BCl₃ over fluorinated m-ZrO₂(001) (7.5 F_br per nm²), molecular adsorption, coverage 0.93 nm⁻²
functional: rev-vdW-DF2//r2SCAN+rVV10
remark: not checked against measurements; partly dissociated, with a bond stretched by over 18%
ΔE_ads (negative means binding): -1.10 eV

SiCl4 adsorbed on Si-terminated tetragonal WSi2(112) precovered with 7.2 N per nm², 1.24 nm² cell
functional: optB88-vdW//rev-vdW-DF2
remark: the same calculation in rev-vdW-DF2 missed its lab check on clean surfaces; the surface itself rearranges
binding energy to the surface (negative if bound): -0.66 eV
ΔE_ads relative to the clean surface (positive = weaker adsorption): -0.14 eV

OH adsorbed on bare WC(0001), ending in W, coverage 1.14 per nm², intact
functional: vdW-DF2
remark: the same calculation in r2SCAN+rVV10 missed its lab check; at best metastable, as a reacted form is lower in r2SCAN+rVV10
ΔE_ads (negative means binding): -4.32 eV

trisilylamine adsorbed on bare wurtzite ZnO(10-10), molecular adsorption, coverage 0.75 nm⁻²
functional: rev-vdW-DF2//r2SCAN+rVV10
remark: not checked against measurements; at best metastable, as a reacted form is lower in r2SCAN+rVV10
ΔE_ads (negative means binding): -1.06 eV

SiMe2(NMe2)2 adsorbed on amorphous Al2O3 with 7.2 F per nm², molecular adsorption, coverage 0.90 nm⁻²
functional: ωB97M-V//r2SCAN+rVV10
remark: not checked against measurements; one small patch, and a learned potential made the glass; the surface is metastable, as it has a lower form
ΔE_ads (negative means binding): -2.20 eV

RuCl4 adsorbed on Ru/Si-terminated CsCl-type RuSi(110) precovered with 7.2 CH3 per nm², 0.97 nm² cell
functional: RPBE//rev-vdW-DF2
remark: the same calculation in rev-vdW-DF2 missed its lab check on clean surfaces; the surface itself rearranges; the layer rearranges into a higher form than its reference, and a lower one may exist
binding energy to the surface (negative if bound): 1.25 eV
ΔE_ads relative to the clean surface (positive = weaker adsorption): 3.59 eV

MoOCl4 adsorbed on Si-terminated tetragonal MoSi2(112) precovered with 5.6 I per nm², 1.24 nm² cell
functional: rev-vdW-DF2
remark: this method missed its lab check on clean surfaces; the surface itself rearranges; the layer rearranges into a higher form than its reference, and a lower one may exist; the search may have missed a lower arrangement of the layer
binding energy to the surface (negative if bound): -1.36 eV

InMe3 adsorbed on bare amorphous HfO2, molecular adsorption, coverage 0.84 nm⁻²
functional: r2SCAN+rVV10
remark: not checked against measurements; one small patch, and a learned potential made the glass; at best metastable, as a reacted form is lower in r2SCAN+rVV10
ΔE_ads (negative means binding): -1.87 eV

atomic Cl adsorbed on Ni-terminated δ-Ni2Si(100) (axes b < a < c) precovered with 2.9 CH2CHCH2 per nm², 1.05 nm² cell
functional: optB88-vdW//rev-vdW-DF2
remark: the same calculation in rev-vdW-DF2 missed its lab check on clean surfaces
binding energy to the surface (negative if bound): -3.29 eV
ΔE_ads relative to the clean surface (positive = weaker adsorption): 0.21 eV

acetic acid adsorbed on bare Re(0001), coverage 0.95 per nm², intact
functional: rev-vdW-DF2
remark: the same calculation in r2SCAN+rVV10 missed its lab check; at best metastable, as a reacted form is lower in r2SCAN+rVV10
ΔE_ads (negative means binding): -0.94 eV

Ir(CH₂CHCH₂)₃_ads on iridium (100)
functional: optB88-vdW//rev-vdW-DF2
remark: the same calculation in rev-vdW-DF2 missed its lab check
binding energy to the surface (negative if bound): -1.79 eV
E_form (ref. Ir(s), CH₄(g), H₂(g)): 8.90 eV

CH₂CNH adspecies on the Al termination of NiAl(100)
functional: optB88-vdW//rev-vdW-DF2
remark: the same calculation in rev-vdW-DF2 missed its lab check
binding energy to the surface (negative if bound): -3.46 eV
ΔE_f (vs. CH₄(g), NH₃(g), H₂(g)): 0.77 eV

Sn(NMe2)4 adsorbed on bare β-Si3N4(0001), molecular adsorption, coverage 0.67 nm⁻²
functional: HSE06-D3//r2SCAN+rVV10
remark: not checked against measurements; the surface is metastable, as it has a lower form
ΔE_ads (negative means binding): -6.05 eV

tetrakis(dimethylamido)hafnium(IV) on the bare (110) face of niobium, molecular adsorption, coverage 0.81 nm⁻²
functional: vdW-DF2
remark: the same calculation in r2SCAN+rVV10 missed its lab check
ΔE_ads (negative means binding): -1.56 eV

RuCl₂(CO)₃ adsorbed on the CH₃-precovered Al-terminated RuAl(100) surface (5.6 CH₃/nm²), in-plane cell area 1.07 nm²
functional: rev-vdW-DF2
remark: this method missed its lab check on clean surfaces; the layer rearranges into a higher form than its reference, and a lower one may exist
binding energy to the surface (negative if bound): -2.73 eV

RuCp2 adsorbed on bare Au(111), coverage 0.86 per nm², intact
functional: vdW-DF2
remark: the same calculation in r2SCAN+rVV10 missed its lab check; the real surface's reconstruction is left out
ΔE_ads (negative means binding): -0.52 eV

TaI₅ adsorbed on aluminum-terminated Al₃Ta(110) after deposition of 17.2 at./nm² of aluminum, in-plane cell area 1.4 nm²
functional: r2SCAN+rVV10//rev-vdW-DF2
remark: the same calculation in rev-vdW-DF2 missed its lab check on clean surfaces; the surface itself rearranges
binding energy to the surface (negative if bound): -2.00 eV

NO adsorbed on the Mo(110) surface precovered with 4.5 × 10^14 N(CH₃)₂/cm², in-plane cell area 1.12 nm²
functional: optB88-vdW//rev-vdW-DF2
remark: the same calculation in rev-vdW-DF2 missed its lab check on clean surfaces; the layer rearranges into a higher form than its reference, and a lower one may exist
binding energy to the surface (negative if bound): -3.44 eV
ΔE_ads relative to the clean surface (positive = weaker adsorption): 0.36 eV

F(ads) on RhAl(110) with Al/Rh termination and 3.0 Cl(ads) per nm² already present, in-plane cell area 1.01 nm²
functional: optB88-vdW//rev-vdW-DF2
remark: the same calculation in rev-vdW-DF2 missed its lab check on clean surfaces
binding energy to the surface (negative if bound): -4.89 eV
ΔE_ads relative to the clean surface (positive = weaker adsorption): -0.13 eV

dicobalt hexacarbonyl tert-butylacetylene adsorbed on Ge(100)-(2×1), with one OH and one H on each dimer, and every OH on the same side of the row, molecular adsorption, coverage 0.78 nm⁻²
functional: ωB97M-V//r2SCAN+rVV10
remark: not checked against measurements
ΔE_ads (negative means binding): -0.86 eV

adsorbed SiH₄ on NiSi(111) (mixed Ni/Si termination, CO precoverage 8.6 nm⁻²), in-plane cell area 1.16 nm²
functional: rev-vdW-DF2
remark: this method missed its lab check on clean surfaces; the surface itself rearranges
binding energy to the surface (negative if bound): -0.27 eV
ΔE_ads relative to the clean surface (positive = weaker adsorption): 0.00 eV

SiH2Cl2 adsorbed on bare tetragonal SrTiO3(001), SrO-ended, coverage 0.83 per nm², intact
functional: r2SCAN+rVV10
remark: not checked against measurements; the real surface's reconstruction is left out; a bond of the surface opens
ΔE_ads (negative means binding): -3.06 eV

AlEt3 adsorbed on hydroxylated β-Ga2O3(010), with 5.8 terminal OH and 5.8 bridging OH per nm², molecular adsorption, coverage 0.73 nm⁻²
functional: ωB97M-V//r2SCAN+rVV10
remark: not checked against measurements; counts from the monomer, though the vapour can be largely dimers
ΔE_ads (negative means binding): -1.78 eV

trisilylamine adsorbed on α-cristobalite SiO2(101) with 4.9 Si-CH3 per nm², molecular adsorption, coverage 0.61 nm⁻²
functional: r2SCAN+rVV10
remark: not checked against measurements
ΔE_ads (negative means binding): -0.34 eV